Calculated properties

RbKTeO3 (#150) by r2SCAN -> non-SOC r2SCAN band gap 3.89 eV
C10H8F3LiN4O (#2) by r2SCAN+rVV10 shifted to the HSE06 gap -> n at 589 nm along the indicatrix axis 29° from the crystallographic c axis 1.49, principal refractive index at 589 nm (39° from b) 1.78, n(589 nm) at 45° from the a axis 1.82
La8Co4Ag (#12) by r2SCAN -> mean atoms-in-molecules (AIM) charge on La 0.81 e, mean atoms-in-molecules (AIM) charge on Co -1.35 e, mean atoms-in-molecules (AIM) charge on Ag -1.08 e
AgPuTe2 (#113) by HSE06 -> theoretical minimum direct energy gap 1.22 eV
larsenite (PbZnSiO4) by r2SCAN -> energy separation ΔE to the next valence band 0.00 eV
Ir4CuAl5 (#123) by r2SCAN (remark: metallic, and in good metals electrons carry most of the heat) -> Pugh's ratio B/G 1.88, v_l 5.61 km/s, S-wave velocity V_S 3.13 km/s, average speed of sound 3.49 km/s, T_Debye 438 K, κ_ph,min 1.2 W/m-K
FeNi3 (#12) by r2SCAN -> imaginary part of the interband dielectric function at 3 eV 14, imaginary part of the interband dielectric function at 5 eV 4.9
K2Pt(CN)4Br2 (#14) by r2SCAN -> Pugh's ratio B/G 1.81, v_l 2.75 km/s, S-wave velocity V_S 1.55 km/s, average speed of sound 1.72 km/s, T_Debye 187 K, κ_ph,min 0.43 W/m-K